Computed values

BeCN2 in Pc by DFT (r2SCAN) -> heat of formation -0.5 eV per atom
cubic KBe4P3 in P-43m by DFT (r2SCAN) -> modulus of rigidity 24 GPa, modulus of elasticity 63 GPa